Q: What does r2SCAN+rVV10 give for the reaction Si-H* + SiHCl3 → Si-Cl* + SiH2Cl2 on hydrogen-terminated silicon (110) surface with one H atom on each topmost Si (1.25 nm² cell)?
A: The dTS(Si–Cl) of the bond formed in the reaction is 2.61 angstrom, the dTS(Si–H) of the bond formed in the reaction is 1.67 angstrom, the dTS(Si–H) of the bond cleaved in the reaction is 1.69 angstrom, the dTS(Si–Cl) of the bond cleaved in the reaction is 2.20 angstrom, the lower bound on the magnitude of the imaginary vibrational frequency at the transition state is 177 1/cm and the zero-point correction to the TS energy referenced to the separated reactants is 0.01 eV.